DFT results

According to PBEsol, a (100)-oriented In$_{2}$Hg$_{2}$Sr surface in I4/mmm (9.1 Å slab) has a work function of 3.7 eV. At the r2SCAN level, a (0001)-oriented D019 PtCo$_{3}$ surface in P6$_{3}$/mmc (8.2 Å slab) shows a work function of 4.9 eV. At the HSE06 level, a (11$\bar{2}$0)-oriented Al$_{4}$PtCo$_{2}$Ru surface in R$\bar{3}$m (10.3 Å slab) shows a work function of 4.8 eV. According to SOGGA, a (110)-oriented GaFe$_{4}$Ti$_{3}$ surface in P4/mmm (6.2 Å slab) (remark: doubtful) has a work function of 4.6 eV. At the LDA level, the (10-10) surface of InBiO2 in R-3m (8.7 Å film) shows a work function of 3.9 eV. According to LDA, a (100)-oriented Zn$_{2}$IrTi surface in P2$_{1}$/m (9.9 Å slab) has a work function of 4.8 eV. According to PBEsol, a (101)-oriented ZnTi$_{5}$Sb$_{2}$ surface in I4/mcm (9.2 Å slab) has a work function of 3.8 eV. At the r2SCAN+SOC level, the (100) surface of Nb4Pt in Fmmm (6.9 Å film) shows a work function of 3.8 eV. At the HSE06 level, a slab model of the (100) surface of Co$_{2}$ZrP$_{2}$ (around 7 Å in thickness, indices relative to the ordered structure's axes, outermost Co exchanged for Cu) shows a work function of 4.6 eV. At the r2SCAN+rVV10+SOC level, the (001) surface of SrMgZn in P4/nmm (8.0 Å film) shows a work function of 2.4 eV. At the rVV10 level, a (100)-oriented TiSiNbGe$_{3}$ surface in C2 (8.6 Å slab) shows a work function of 4.5 eV. At the PBEsol level, a (110)-oriented CrNb surface in Pm$\bar{3}$m (10.8 Å slab) shows a work function of 4.6 eV. According to PBEsol, the (101) surface of Ti2Te in I4/mmm (13.0 Å film) has a work function of 2.8 eV. At the r2SCAN+SOC level, a (010)-oriented AlAg$_{2}$ surface in P2$_{1}$/m (7.5 Å slab) shows a work function of 4.2 eV. According to N12, a (11$\bar{2}$0)-oriented Ni$_{5}$Pd surface in P$\bar{6}$m2 (7.6 Å slab) has a work function of 4.3 eV. According to rVV10, a 2D form of PdTiZr$_{2}$Te$_{8}$ in Pm (2-layer slab) has a work function of 4.9 eV. According to HSEsol, a (100)-oriented RbO$_{2}$F$_{2}$ surface in C2/m (10.0 Å slab) has a work function of 6.7 eV. According to r2SCAN+SOC, a (10$\bar{1}$1)-oriented AlB2-type TaB$_{2}$ surface in P6/mmm (16.6 Å slab) has a work function of 4.4 eV. In the lab, TaB2 (P6/mmm) shows a work function of 4.06 eV (extrapolated to 0 K from linear high-temperature dependence). At the HSE06 level, a slab model of the (100) surface of Bi$_{3}$Pd$_{2}$Sr$_{2}$ (approximately 11 Å thick, indexed in the unit cell of the ordered structure) (remark: doubtful) shows a work function of 3.1 eV. At the HSE03 level, a slab model of the (001) surface of RuCaO$_{3}$ (≈8 Å thick, O → Se substitution at the outermost O sites) (remark: doubtful: this k-mesh is coarse for a metal) shows a work function of 4.9 eV. According to r2SCAN+rVV10, a (10$\bar{1}$0)-oriented In$_{4}$Cu$_{5}$Ni$_{3}$ surface in P$\bar{3}$m1 (7.4 Å slab) has a work function of 4.5 eV. According to PBEsol, the (001) surface of YVO3 in Pnma (7.8 Å film) has a work function of 3.1 eV. At the HSEsol level, a (010)-oriented GaIn$_{2}$Ba surface in Amm2 (10.1 Å slab) shows a work function of 3.6 eV. At the HISS level, a slab model of the (010) surface of AuHfN (around 10 Å in thickness, indices relative to the ordered structure's axes, outermost Au exchanged for Cu) shows a work function of 3.3 eV.